Calculated properties

## am-InGaZnO₄, O atom (bonded to 3 In and 1 Zn; 2.78 Å from the defect) at an O vacancy holding one H (charge -1; as H on metal; the missing O was bonded to 3 In; nearest metals In at 1.9 Å, In at 2.0 Å, In at 2.2 Å, Zn at 3.0 Å and In at 3.1 Å)
r2SCAN results
remark: not checked against measurements; a learned potential made the glass; it may ionize in a larger cell; metals trap two of the electrons, and in HSE06 such forms are almost never as stable as charge +1; without the cell's charged background, about 0.2 eV higher per unit of positive charge; with the core hole its sign may differ
initial-state O 1s core-level shift (CLS) from the mean O binding energy in the defect-free film: 0.03 eV
O 1s BE shift (initial state only, same atom, defective minus pristine): -0.08 eV